First-principles data

When Bi2CN17 (space group P1, triclinic) (pair arrangement: intermediate) is calculated with HSE06+D3(BJ) (remark: doubtful: it includes the strain energy of another functional's geometry), the pair interaction energy (negative = attractive) is -0.830 eV.
When ZrSc7Pt4Zn2 (space group R-3m, rhombohedral) (distant dopant pair) is calculated with r2SCAN+rVV10 (remark: doubtful: it includes the strain energy of another functional's geometry), the pair interaction energy (negative = attractive) is 0.003 eV.
When Li2H2Zn2C2SeO7 (space group Cm, monoclinic) (distant dopant pair) is calculated with MACE-MPA-0 (machine-learned potential), the pair interaction energy (negative = attractive) is -0.378 eV.
We ran r2SCAN+D3(BJ)-ATM on CdGa6N2P5 (space group C2, monoclinic) (pair arrangement: intermediate) (remark: doubtful: it includes the strain energy of another functional's geometry) and found that its pair interaction energy (negative = attractive) is -0.174 eV.
When Nb9SeS8 (space group R3m) (far pair) is calculated with SCAN+rVV10 (remark: doubtful: it includes the strain energy of another functional's geometry), the pair interaction energy (negative = attractive) is -0.051 eV.
We ran PBEsol on ordered Ta0.25Nb1.75C (space group P-1, triclinic) (distant dopant pair) (remark: doubtful: the cells may differ in a second way, such as a distortion that only some of them made, so their differences needn't come from the stated change) and found that its pair interaction energy (negative = attractive) is 0.000 eV.
When Sc4B7C (space group Cmmm, orthorhombic) (close dopant pair) is calculated with MS-B86bl (remark: doubtful), the pair interaction energy (negative = attractive) is 0.583 eV.
We ran LDA on Cu10Sn5Te13I2 (space group P1, triclinic) (close dopant pair) (remark: doubtful: it includes the strain energy of another functional's geometry) and found that its pair interaction energy (negative = attractive) is 0.258 eV.
We ran r2SCAN on Y9Sn3PTe5 (space group C2, monoclinic) (close dopant pair) (remark: doubtful: the reference from which the result counts may be unsound) and found that its pair interaction energy (negative = attractive) is 0.022 eV.
When Sr5LuO12 (space group Cm, monoclinic) (close dopant pair) is calculated with PBEsol (remark: doubtful), the pair interaction energy (negative = attractive) is -0.529 eV.
We ran PBEsol on Pd8ON15 (space group P1, triclinic) (distant dopant pair) (remark: doubtful) and found that its pair interaction energy (negative = attractive) is -0.015 eV.
We ran r2SCAN+SOC on Mg3Pb12Te2S10Se3 (space group P1, triclinic) (distant dopant pair) (remark: doubtful: it includes the strain energy of another functional's geometry) and found that its pair interaction energy (negative = attractive) is -0.053 eV.
When K8Au2TeCl5 (space group Cmmm) (far pair) is calculated with HSE06 (remark: doubtful: it includes the strain energy of another functional's geometry), the pair interaction energy (negative = attractive) is -0.383 eV.
We ran PET-OMat-S (machine-learned potential) on TaPd11Sn4 (space group Amm2, orthorhombic) (close dopant pair) and found that its pair interaction energy (negative = attractive) is 0.070 eV.
We ran PBEsol on Ta5MoIr6 (space group Cm, monoclinic) (pair arrangement: intermediate) (remark: doubtful: the reference from which the result counts may be unsound) and found that its pair interaction energy (negative = attractive) is 0.059 eV.
We ran HISS+SOC on Ti2TaNbAl10Hg2 (space group Pmm2, orthorhombic) (distant dopant pair) (remark: doubtful: it includes the strain energy of another functional's geometry) and found that its pair interaction energy (negative = attractive) is -0.916 eV.
When Sr4CaB3PN5 (space group Pm, monoclinic) (pair arrangement: intermediate) is calculated with SevenNet-0 (machine-learned potential) (remark: doubtful: the cells may differ in a second way, such as a distortion that only some of them made, so their differences needn't come from the stated change), the pair interaction energy (negative = attractive) is -0.773 eV.
We ran PET-OMat-S+D3(BJ) (machine-learned potential) on Mg4NiB15 (space group P1, triclinic) (distant dopant pair) (remark: doubtful: the cells may differ in a second way, such as a distortion that only some of them made, so their differences needn't come from the stated change) and found that its pair interaction energy (negative = attractive) is -0.610 eV.
When HfMo11Ge4 (space group Cc, monoclinic) (distant dopant pair) is calculated with HSE06 (remark: doubtful: it includes the strain energy of another functional's geometry), the pair interaction energy (negative = attractive) is 0.039 eV.
When Mn7VB8 (space group C2) (close pair) is calculated with SOGGA (remark: doubtful: it includes the strain energy of another functional's geometry), the pair interaction energy (negative = attractive) is -0.057 eV.
We ran HSE06 on Sr8Cu7Pd (space group Amm2, orthorhombic) (close dopant pair) (remark: doubtful: it includes the strain energy of another functional's geometry) and found that its pair interaction energy (negative = attractive) is 0.222 eV.
We ran PET-MAD-S 1.6 (machine-learned potential) on Ti8PbO9 (space group R3m, rhombohedral) (pair arrangement: intermediate) and found that its pair interaction energy (negative = attractive) is -0.971 eV.
We ran LDA on Ge23Se (space group P1) (far pair) (remark: doubtful: it includes the strain energy of another functional's geometry) and found that its pair interaction energy (negative = attractive) is -0.324 eV.
When Sr6Ga9Al13Zn2 (space group C2, monoclinic) (pair arrangement: intermediate) is calculated with PBEsol (remark: doubtful), the pair interaction energy (negative = attractive) is 0.036 eV.
We ran HSE06+D3(BJ) on BiSb11Te12 (space group P-3m1, trigonal) (pair arrangement: intermediate) (remark: doubtful: it includes the strain energy of another functional's geometry) and found that its pair interaction energy (negative = attractive) is -0.008 eV.
We ran PBEsol on Pt12HfIn7 (space group P-6m2) (close pair) (remark: doubtful: the reference from which the result counts may be unsound) and found that its pair interaction energy (negative = attractive) is -0.289 eV.
When Cu10In5B5As2S18 (space group P1) (far pair) is calculated with r2SCAN, the pair interaction energy (negative = attractive) is 0.034 eV.
When Mg3Zn18S9P2Te10 (space group Cm, monoclinic) (distant dopant pair) is calculated with PET-OMAD-S+D3(BJ) (machine-learned potential) (remark: doubtful: the cells may differ in a second way, such as a distortion that only some of them made, so their differences needn't come from the stated change), the pair interaction energy (negative = attractive) is 0.311 eV.
When YFe4P10Se2 (space group Imm2) (close pair) is calculated with PET-OMAD-S (machine-learned potential), the pair interaction energy (negative = attractive) is 0.319 eV.
When Mg2Sc2CoPd7Ga4 (space group Imma, orthorhombic) (distant dopant pair) is calculated with r2SCAN (remark: doubtful), the pair interaction energy (negative = attractive) is 0.114 eV.
When Si15Cl (space group R-3m, rhombohedral) (close dopant pair) is calculated with WC (remark: doubtful: it includes the strain energy of another functional's geometry), the pair interaction energy (negative = attractive) is -2.222 eV.
When Y4Nb2Ir8GaSi5 (space group Cmm2, orthorhombic) (distant dopant pair) is calculated with PET-OMat-S (machine-learned potential), the pair interaction energy (negative = attractive) is 0.045 eV.